Simulation summary

Task: estimate the rVV10 result for γ-GeTe [Pnma] (+3% biaxial strain in the (001) plane, other dimensions held).
Answer: E<sub>strained</sub> − E<sub>unstrained</sub> 11.35 meV atom⁻¹ and mean in-plane stress σ<sub>∥</sub> (positive = tensile) 1.880 GPa

Q: What does PBEsol give for GaMg<sub>3</sub> [#139]?
A: The DOS near E<sub>F</sub> (about ±0.2 eV) is 0.408 states/eV per atom and the average band velocity magnitude at E<sub>F</sub> is 10.13 10⁵ m/s.

Task: estimate the r2SCAN result for Au<sub>3</sub>BiKNa<sub>2</sub>Sb [#160].
Answer: ΔE<sub>f</sub> -0.4 eV/atom

Task: estimate the TPSS result for LiSe<sub>2</sub>Y [#160].
Answer: directionally averaged hole effective mass (harmonic mean) 0.488 m0